## rhombohedral NiMo (R-3m, No. 166), same cell size and shape as MoCu
PBEsol results
average distance from each atom to its closest neighbor: 2.641 Å
average nearest-neighbor distance at the 12-coordinate Ni site: 2.682 Å

## YFeO3 (R-3c), on the lattice of YCoO3
LDA results
average distance from each atom to its closest neighbor: 1.942 Å
average nearest-neighbor distance at the 6-coordinate Fe site: 1.881 Å